Simulation summary

Task: estimate the HSE06 hybrid DFT result for ZnPbSn2S2Se2 (P2/m) (remark: doubtful: the cell and its end members may not have kept one structure).
Answer: mixing energy relative to PbSnSSe and ZnSnSSe in the P2/m structure 51.53 meV per atom